r²SCAN+rVV10 predicts that HfCp(NMe2)3 adsorbed on hydroxylated wurtzite ZnO(10-10), with 3.0 terminal OH, 3.0 bridging OH and 3.0 H2O per nm² (adsorbed as the whole molecule, 0.75 per square nanometre) (remark: at best metastable, as a reacted form is lower in r2SCAN+rVV10) has a shortest O-H···N hydrogen bond length, from surface H to acceptor N of 1.98 Å, a largest-magnitude change in Hf-N bond length on adsorption (signed) of 0.065 Å, a largest-magnitude change in Hf-C bond length on adsorption (signed) of -0.018 Å and a largest-magnitude change in C-N bond length on adsorption (signed) of 0.014 Å.
r²SCAN+rVV10 gives HCOOH adsorbate on non-crystalline SiO2 with an areal density of 4.1 OH groups per nm² (adsorbed as the whole molecule, 0.69 per square nanometre) (remark: one small patch, and a learned potential made the glass; the surface is metastable, as it has a lower form) a d_min(H···O) for O-H···O hydrogen bonds donated by the surface of 1.72 Å, a largest-magnitude change in C-O bond length on adsorption (signed) of -0.031 Å, a largest-magnitude change in O-H bond length on adsorption (signed) of 0.022 Å and a largest-magnitude change in C-H bond length on adsorption (signed) of -0.003 Å.
r²SCAN+rVV10 predicts that HCl adsorbed on an amorphous Si2N2O surface terminated with 1.7 NH2, 3.4 OH and 3.4 NH groups per nm² (adsorbed as the whole molecule, 0.85 per square nanometre) (remark: one small patch, and a learned potential made the glass; the surface is metastable, as it has a lower form; at best metastable, as a reacted form is lower in r2SCAN+rVV10) has a shortest H-bond distance r(H···O), adsorbate Cl-H donor of 1.46 Å and a largest-magnitude change in Cl-H bond length on adsorption (signed) of 0.102 Å.
r²SCAN+rVV10 predicts that HI adsorbate on non-crystalline Al2O3 with an areal density of 7.2 OH groups per nm² (adsorbed as the whole molecule, 0.90 per square nanometre) (remark: one small patch, and a learned potential made the glass; the surface is metastable, as it has a lower form; at best metastable, as a reacted form is lower in r2SCAN+rVV10) has a shortest H-bond distance r(H···O), adsorbate I-H donor of 1.77 Å and a largest-magnitude change in I-H bond length on adsorption (signed) of 0.052 Å.
r²SCAN+rVV10 predicts that SF4 adsorption on OH- and H-covered Si(100)-2×1, one OH and one H per dimer, all OH on the same side of the row (adsorbed as the whole molecule, 0.85 per square nanometre) (remark: at best metastable, as a reacted form is lower in r2SCAN+rVV10) has a shortest O-H···F hydrogen bond length, from surface H to acceptor F of 1.83 Å and a largest-magnitude change in S-F bond length on adsorption (signed) of 0.094 Å.
r²SCAN+rVV10 predicts that H2O adsorbed on GaAs(100)-(2×2), ending in As-S pairs (adsorbed as the whole molecule, 0.78 per square nanometre) has a shortest H-bond distance r(H···S), adsorbate O-H donor of 2.46 Å and a largest-magnitude change in O-H bond length on adsorption (signed) of 0.008 Å.
r²SCAN+rVV10 gives HF adsorbed on hydroxylated anatase TiO2(001), with 4.7 terminal OH per nm² (coverage 0.78 per nm², intact) (remark: the real surface's reconstruction is left out; at best metastable, as a reacted form is lower in r2SCAN+rVV10) a shortest H-bond distance r(H···O), adsorbate F-H donor of 1.50 Å and a largest-magnitude change in F-H bond length on adsorption (signed) of 0.058 Å.
r²SCAN+rVV10 gives SiH2(NEt2)2 adsorbed on β-Si3N4(0001) with 6.0 NH2 and 6.0 NH per nm² (adsorbed as the whole molecule, 0.67 per square nanometre) a d_min(H···N) for N-H···N hydrogen bonds donated by the surface of 2.35 Å and a largest-magnitude change in Si-N bond length on adsorption (signed) of 0.011 Å.